Computed values

A C atom (bonded to H, 2 C and Pt; one of 3 alike) of intact adsorbed Pt(MeCp)Me3 on bare amorphous InGaZnO4 (coverage 0.86 per nm²) was studied in PBEsol ΔSCF on r²SCAN+rVV10 geometries (remark: not checked against measurements; one small patch, and a learned potential made the glass), where its core-level C 1s binding-energy shift (relative to C bonded to H, 2 C and Pt in gaseous Pt(MeCp)Me3, 1.42, 1.43 and 2.33 Å from its heavy neighbours) equals 0.61 eV.
HCl on hydroxylated m-HfO2 (-111) with 2.3 on-top OH, 2.3 bridging OH and 2.3 co-adsorbed H2O molecules per nm² (not dissociated, surface concentration 0.76E14 cm-2) was studied in r²SCAN+rVV10 (remark: at best metastable, as a reacted form is lower in r2SCAN+rVV10), where its shortest hydrogen bond (Cl-H···O, from the adsorbate's H to the acceptor) equals 1.63 Å and its largest change in Cl-H bond length on adsorption equals 0.063 Å.
HfCl4 adsorbed on a full inhibitor layer of pivalic acid (bound by tBuCOOH → C5H9O2* + ½ H2; 3.8 per nm²) on clean (0001) surface of ruthenium (A = 1.57 nm² per cell) was studied in optB88-vdW//r²SCAN+rVV10 (remark: not checked against measurements), where its molecular adsorption energy (negative if bound) equals -0.68 eV.
V_O in hexagonal La2O3 [No. 164] (charge +1, spin 1/2, on the O site with 6 La at a mean 2.73 Å, about D3d symmetry, nucleus: La with 7 O at 2.35 to 2.75 Å, 3.82 Å from the atom with the most spin, mean of 6 alike) was studied in r²SCAN on HSE06 geometries (remark: the isotropic part lacks core polarization), where its isotropic ¹³⁹La hyperfine coupling a equals 9.93 MHz and its axial ¹³⁹La hyperfine coupling b (A∥ = a + 2b) equals 0.17 MHz.
The reaction Si-H* + MoO2Cl2 → Si-MoO2Cl* + HCl (ligand exchange on a hydrogen-ended surface) on H-terminated Si0.5Ge0.5(100)-(2×1) with one H per dimer atom (A = 1.22 nm² per surface cell) was studied in HSE06-D3(BJ)//r²SCAN+rVV10 (remark: not checked against measurements; one random arrangement of the alloy), where its activation barrier (from the adsorbed state) equals 1.21 eV, its transition-state energy (relative to the separated reactants) equals 0.55 eV, its reverse barrier (from the adsorbed products) equals 0.62 eV and its overall barrier (largest rise from any state to a later one, desorption included) equals 1.21 eV.
Within B3LYP-D4/C-PCM, the third transition state of the Ge-Si bond rupture mechanism in the wet etching of SiGe by aqueous OH⁻ (cluster model Ge(SiH3)(OH)2-SiH3) (3 further explicit waters, etchant at 1 mol/L, associative path; at this point: H transfer) is found to have a Ge-Si distance (bond to the leaving group) of 4.096 Å and a magnitude of the imaginary frequency of 1178 cm-1.
Within r²SCAN on HSE06 geometries, Ru_In in cubic In2O3 (charge +2, spin 3/2, on the In site with 6 O at a mean 2.18 Å, about S6 symmetry, nucleus: O with 1 Ru at 1.96 Å and 3 In at 2.24 to 2.33 Å, 1.96 Å from the atom with the most spin, mean of 6 alike) (remark: in a test radical the isotropic part was over 25% off the all-electron value) is found to have an isotropic ¹⁷O hyperfine coupling a of -5.21 MHz and an axial ¹⁷O hyperfine coupling b (A∥ = a + 2b) of 3.24 MHz.
Within r²SCAN+rVV10, Si2H6 on fluorinated monoclinic ZrO2(-111) with 18.0 F/nm² (not dissociated, surface concentration 0.75E14 cm-2) (remark: the surface is metastable, as it has a lower form) is found to have a vacuum level shift on adsorption of -0.42 eV.